DFT results

* Ca-substituted wurtzite ZnO (25% cation-site substitution), σ = 0, Zn36Ca12O48 SQS (one configuration), homogeneous P reversal, wurtzite → h-BN-like → inverted wurtzite: r²SCAN+rVV10 (remark: not checked against measurements) switching barrier 71.0 meV per formula unit, energy of the reversed state relative to the start, with the dopants left in place 5.2 meV per formula unit, spontaneous polarization (half the charge switched along c) 69.7 μC/cm²
* polar orthorhombic HfO2 (space group 29) with cation-site Sr at 6.25% and compensating O vacancies on 3.12% of the O sublattice, stress-free boundary conditions, one quasirandom Hf30Sr2O62 simulation cell, whole-cell polarization switching that swaps polar and spacer layers: HSE06 on r²SCAN+rVV10 geometries (remark: not checked against measurements; the band's highest image may be no saddle) switching barrier 60.5 meV per formula unit
* polar orthorhombic HfO2 (space group 29) with cation-site Be at 3.12% and compensating O vacancies on 1.56% of the O sublattice, no applied stress, one quasirandom Hf31BeO63 supercell, single-domain homogeneous reversal by way of the T phase (P4_2/nmc): r²SCAN+rVV10 (remark: not checked against measurements; the tetragonal structure is distorted) switching barrier 57.6 meV per formula unit, energy of the reversed state relative to the start, with the dopants left in place 6.5 meV per formula unit, spontaneous polarization (half the charge switched along c) 50.5 μC/cm²
* Sc-substituted wurtzite AlN (8.33% cation-site substitution), (0001)-oriented film at -2% epitaxial strain, biaxial, one Al44Sc4N48 special quasirandom structure, uniform switching through the hexagonal layered (h-BN-type) phase: r2SCAN meta-GGA (remark: not checked against measurements) switching barrier 551.3 meV per formula unit, energy of the reversed state relative to the start, with the dopants left in place 0.0 meV per formula unit
* polar orthorhombic (Pca21) ZrO2 with Ga on 12.5% of the cation sites and F on 6.25% of the anion sites, stress-free, single Zr28Ga4O60F4 special quasirandom structure, collective polarization reversal through the Pbcm intermediate with oxygen crossing the cation planes: DFT-LDA (remark: not checked against measurements) switching barrier 126.6 meV per formula unit, energy of the reversed state relative to the start, with the dopants left in place 14.7 meV per formula unit, spontaneous polarization (half the charge switched along c) 74.5 μC/cm²
* ZrO2 (polar orthorhombic, Pca2_1) co-doped with Ga on 6.25% and Sc on 6.25% of cation sites, with charge-compensating vacancies on 3.12% of the O sublattice, zero stress, one Zr28Ga2Sc2O62 SQS supercell, best unconstrained minimum-energy path found for switching 32 f.u.: DFT (PBEsol) (remark: not checked against measurements; the polar phase is strongly distorted) switching barrier 41.6 meV per formula unit
* Lu-substituted wurtzite AlN (8.33% cation-site substitution), (0001) layer, +2% biaxial strain, one quasi-random Al44Lu4N48 structure, lowest polarization-inversion path found with no constraint on the path, 48 formula units: HSE06 on r²SCAN+rVV10 geometries (remark: not checked against measurements) switching barrier 68.0 meV per formula unit
* wurtzite AlN co-doped with Zn (6.25% of cation sites) and Mo (2.08% of cation sites), zero stress, one Al44Zn3MoN48 SQS supercell, best unconstrained minimum-energy path found for switching 48 f.u.: HSE06 on r²SCAN+rVV10 geometries (remark: not checked against measurements) switching barrier 77.9 meV per formula unit